Calculated properties

PBEsol predicts that HfTi2VSe8 in Pmmm has a magnetization M of 0.09 Bohr magnetons per atom. r2SCAN predicts that VFe₂Sn in Fm3̄m (remark: not the ground state; doubtful) has a magnetization M of 0.80 Bohr magnetons per atom.